Simulation summary

compound; space group; functional; result
Sb2OF8; C2/c; r2SCAN+rVV10; "crystal density 4.80 g/cm3; decomposition energy (negative if stable) 7 meV/atom; cohesive energy per atom 3.73 eV per atom"
Ti2Ni3Rh3; Pmmm; r2SCAN meta-GGA; magnetization M 0.23 Bohr magnetons per atom